Simulation summary

Task: estimate the DFT (r2SCAN) result for Ge substituting for Ga in Ti4GaN2 in Cmcm (1 in 6).
Answer: unit-cell parameter a 3.121 Å, b 10.32 Å, c lattice constant 10.73 Å, average distance from the dopant site to its 6 nearest neighbors 2.581 Å and volumetric strain based on volume per atom -0.057 %

Q: What does DFT-PBEsol give for RuCoNiAl in I4̄m2, tetragonal?
A: The formation enthalpy is -0.17 eV atom⁻¹.

Q: What does DFT-PBEsol give for Rh₂CuAl₃ in P4/mmm, tetragonal?
A: The lowest optical phonon frequency at Γ (imaginary shown as negative) is 113.1 cm⁻¹.

Q: What does r2SCAN+SOC give for B_C in Hf₂CSb in R3̄m, rhombohedral (1 in 7) (remark: doubtful: it includes the strain energy of another functional's geometry)?
A: The substitution energy E_sub is 0.52 eV.